Formula, Symmetry, Theory, Result
KCu2O2, Cmcm, DFT-HSE06, formation energy -0.88 eV per atom
CeRuZn, "Pnma, No. 62", DFT-r2SCAN, mean atomic volume 18.8 Å3/atom
Y3S2F2, "R-3m, No. 166", r2SCAN+rVV10, magnetic moment 0.00 μ_B/atom
CuNbTe2, P63mc, r2SCAN+rVV10, formation energy -0.33 eV per atom
Ti2CoIr, "Fm-3m, No. 225", DFT-r2SCAN, magnetic moment 0.42 μ_B/atom
RuIrF6, "R-3, No. 148", DFT-r2SCAN, formation energy -1.70 eV per atom
Ra3As2S8, "P21/c, No. 14", r2SCAN+rVV10, formation energy -1.30 eV per atom
GdVB4, "P6/mmm, No. 191", DFT-r2SCAN, mean atomic volume 9.8 Å3/atom